Computed values

Calculations on the reaction O2* → 2 O* on Rh(111) precovered with 9.9 O per nm² (1.01 nm² cell) with harmonic transition-state theory on RPBE//rev-vdW-DF2 (remark: the layer rearranges into a higher form than its reference, and a lower one may exist; the search may have missed a lower arrangement of the layer; any barrier to entering the layer is left out) yield a log10 of the unblocked reaction probability per gas-surface encounter at 300 °C (no blocking by the layer) of -13.8.

Calculations on the reaction RuO4* → RuO3* + O* on Ru(0001) precovered with 5.9 O per nm² (1.02 nm² cell) with harmonic transition-state theory on RPBE//rev-vdW-DF2 (remark: no saddle was found on the path; may be too fast, as any rise to the separated fragments isn't counted) yield a log10 of the unblocked reaction probability per gas-surface encounter at 300 °C (no blocking by the layer) of 0.0.

With harmonic transition-state theory on RPBE//rev-vdW-DF2, we obtain for the reaction Cu(acac)2* → Cu(acac)* + acac* on Al-terminated θ-CuAl2(001) precovered with 2.7 C2H5 per nm² (1.83 nm² cell, acac: acetylacetonate) (remark: the saddle has no imaginary mode on a rigid slab; the surface itself rearranges; may be too fast, as any rise to the separated fragments isn't counted) a log10 of the unblocked reaction probability per gas-surface encounter at 300 °C (no blocking by the layer) of 0.0.

Calculations on the reaction NH3* → NH2* + H* on Mo(110) precovered with 5.3 Cl per nm² (1.12 nm² cell) with harmonic transition-state theory on optB88-vdW//rev-vdW-DF2 (remark: the same calculation in rev-vdW-DF2 missed its lab check on clean surfaces' barriers; the layer rearranges into a higher form than its reference, and a lower one may exist; any barrier to entering the layer is left out) yield a log10 of the unblocked reaction probability per gas-surface encounter at 300 °C (no blocking by the layer) of -3.3.

With harmonic transition-state theory on r2SCAN+rVV10//rev-vdW-DF2, we obtain for Al(CH2CHCH2)I2(ads) → AlI2(ads) + CH2CHCH2(ads) on mixed-terminated (Al/Co) CoAl(110) (remark: the same calculation in rev-vdW-DF2 missed its lab check on barriers; only an estimate, as no saddle converged; the slab's lower magnetic state isn't used) a log10 of the reaction probability per incident gas molecule at 300 °C of 0.0.

With harmonic transition-state theory on rev-vdW-DF2, we obtain for the dissociation of Si3H8* into SiH3SiH2SiH2* and H* on the Si-terminated C54 TiSi2(111) surface precovered with 10.3 Cl atoms/nm² (1.36 nm² surface supercell) (remark: this method missed its lab check on clean surfaces' barriers; the layer has a lower arrangement that the search missed; the surface itself rearranges; counts from the reactant's rearranged layer; the top may be too high, as its layer is in a higher form than the reactant's; may include a further rebuilding of the surface) a log10 of the unblocked reaction probability per gas-surface encounter at 300 °C (no blocking by the layer) of -18.2.

Calculations on the reaction CO2* → CO* + O* on Si-terminated tetragonal MoSi2(112) precovered with 7.3 O per nm² (1.24 nm² cell) with harmonic transition-state theory on r2SCAN+rVV10//rev-vdW-DF2 (remark: the same calculation in rev-vdW-DF2 missed its lab check on clean surfaces' barriers; the layer has a lower arrangement that the search missed; the surface itself rearranges; counts from the reactant's rearranged layer; the top may be too high, as its layer is in a higher form than the reactant's; may include a further rebuilding of the surface; any barrier to entering the layer is left out; only an estimate, as no saddle converged) yield a log10 of the unblocked reaction probability per gas-surface encounter at 300 °C (no blocking by the layer) of 0.0.

Calculations on SiH3F(a) → SiH3(a) + F(a) on the Ir(211) facet with harmonic transition-state theory on RPBE//rev-vdW-DF2 (remark: the path may rise further; it probably has a faster way to split; only an estimate, as no saddle converged; a reactant or product has no intact minimum; further bonds break past the saddle) yield a log10 of the reaction probability per incident gas molecule at 300 °C of -7.6.

Calculations on the reaction AlH3(N(CH3)3)* → AlH3* + N(CH3)3* on Al/Ni-terminated NiAl(110) precovered with 22.4 Ni per nm² (0.94 nm² surface supercell) with harmonic transition-state theory on optB88-vdW//rev-vdW-DF2 (remark: the same calculation in rev-vdW-DF2 missed its lab check on clean surfaces' barriers; the barrier may be far too high, as the path may not begin at the reactant's lowest pose; only an estimate, as no saddle converged; may be too fast, as any rise to the separated fragments isn't counted) yield a log10 of the reaction probability per incident gas molecule at 300 °C of 0.0.

Calculations on the loss of one H atom from adsorbed AlH2Cl to the Al/Ir-terminated IrAl(110) surface, leaving AlHCl* and H* with harmonic transition-state theory on optB88-vdW//rev-vdW-DF2 (remark: the same calculation in rev-vdW-DF2 missed its lab check on barriers) yield a log10 of the reaction probability per incident gas molecule at 300 °C of 0.0.